First-principles data

r2SCAN gives SnPdPr in Pnma a mean Bader atomic volume of praseodymium of 21.6 Å^3, a mean Bader atomic volume of palladium of 24.2 Å^3 and a mean Bader atomic volume of tin of 25.9 Å^3.

r2SCAN gives Pr4LiGe4 in Pnma a mean Bader atomic volume of lithium of 4.2 Å^3, a mean Bader atomic volume of praseodymium of 23.7 Å^3 and a mean Bader atomic volume of germanium of 33.3 Å^3.

r2SCAN gives K2SbCl3F2 in P212121 a mean Bader atomic volume of potassium of 20.7 Å^3, a mean Bader atomic volume of antimony of 19.4 Å^3, a mean Bader atomic volume of chlorine of 34.0 Å^3 and a mean Bader atomic volume of fluorine of 15.9 Å^3.

r2SCAN gives Mo2VTa in Pmma a mean Bader atomic volume of tantalum of 15.3 Å^3, a mean Bader atomic volume of vanadium of 11.0 Å^3 and a mean Bader atomic volume of molybdenum of 17.9 Å^3.

r2SCAN gives Au2FeY5 in Pbam a mean Bader atomic volume of yttrium of 18.9 Å^3, a mean Bader atomic volume of iron of 32.5 Å^3 and a mean Bader atomic volume of gold of 38.2 Å^3.

r2SCAN+rVV10 gives IrPd5Te12 in C2/m a mean Bader atomic volume of palladium of 17.9 Å^3, a mean Bader atomic volume of iridium of 20.3 Å^3 and a mean Bader atomic volume of tellurium of 29.2 Å^3.

r2SCAN gives Eu2Cu6P5 in I4/mmm a mean Bader atomic volume of europium of 17.5 Å^3, a mean Bader atomic volume of copper of 12.3 Å^3 and a mean Bader atomic volume of phosphorus of 18.1 Å^3.

r2SCAN predicts that Rh3Sm2Ge5 in Ibam has a mean Bader atomic volume of samarium of 18.2 Å^3, a mean Bader atomic volume of rhodium of 19.4 Å^3 and a mean Bader atomic volume of germanium of 17.2 Å^3.

r2SCAN gives Al2Co2Ge in P-3m1 a mean Bader atomic volume of cobalt of 18.4 Å^3, a mean Bader atomic volume of aluminum of 7.0 Å^3 and a mean Bader atomic volume of germanium of 15.3 Å^3.

r2SCAN predicts that ZnMg5Ca6 in Cmmm has a mean Bader atomic volume of calcium of 17.9 Å^3, a mean Bader atomic volume of magnesium of 42.1 Å^3 and a mean Bader atomic volume of zinc of 43.2 Å^3.

r2SCAN+rVV10 gives Cd3Mg2TeS4 in I-4m2 a mean Bader atomic volume of magnesium of 6.5 Å^3, a mean Bader atomic volume of cadmium of 21.5 Å^3, a mean Bader atomic volume of tellurium of 41.0 Å^3 and a mean Bader atomic volume of sulfur of 34.5 Å^3.

r2SCAN+rVV10 predicts that C9H10ClCuNO3P in P-1 has a mean Bader atomic volume of nitrogen of 19.3 Å^3, a mean Bader atomic volume of hydrogen of 5.6 Å^3, a mean Bader atomic volume of copper of 15.0 Å^3, a mean Bader atomic volume of carbon of 9.9 Å^3, a mean Bader atomic volume of phosphorus of 18.8 Å^3 and a mean Bader atomic volume of oxygen of 16.5 Å^3.

r2SCAN+rVV10 predicts that NpInBa2S6 in P21/c has a mean Bader atomic volume of barium of 26.7 Å^3, a mean Bader atomic volume of indium of 14.8 Å^3, a mean Bader atomic volume of neptunium of 17.7 Å^3 and a mean Bader atomic volume of sulfur of 29.0 Å^3.

r2SCAN gives Am2RaK2O7 in I4/mmm a mean Bader atomic volume of potassium of 20.5 Å^3, a mean Bader atomic volume of radium of 25.4 Å^3, a mean Bader atomic volume of americium of 14.4 Å^3 and a mean Bader atomic volume of oxygen of 15.7 Å^3.

r2SCAN predicts that KNaSO4 in P-3m1 has a mean Bader atomic volume of potassium of 17.3 Å^3, a mean Bader atomic volume of sodium of 9.4 Å^3, a mean Bader atomic volume of sulfur of 3.4 Å^3 and a mean Bader atomic volume of oxygen of 16.6 Å^3.

r2SCAN+U predicts that FrCrSe2O8 in R-3 has a mean Bader atomic volume of francium of 42.4 Å^3, a mean Bader atomic volume of chromium of 7.7 Å^3, a mean Bader atomic volume of selenium of 8.3 Å^3 and a mean Bader atomic volume of oxygen of 16.0 Å^3.